Computed values

Within r2SCAN+rVV10, C7H5CuN6S (P21/c) is found to have an energy separation between the two highest valence bands of 0.00 eV.
Within DFT (r2SCAN), Cu2ZrSn2S5 (C2/m) is found to have a hole effective mass at 9 degrees from the direction perpendicular to the bc plane of 0.16 m_e, a b-axis hole effective mass of 0.25 m_e and a mh at 9° to [001] of 0.81 m_e.
Within hybrid DFT (HSE06), BaInP (P3m1) is found to have a calculated band gap Eg of 0.75 eV.
Sc2CoCuC (P4/mmm) was studied in DFT (r2SCAN), where its reflectance (λ = 450 nm) equals 44 %, its reflectance (λ = 550 nm) equals 45 %, its reflectance (λ = 633 nm) equals 42 % and its reflectance (λ = 650 nm) equals 42 %.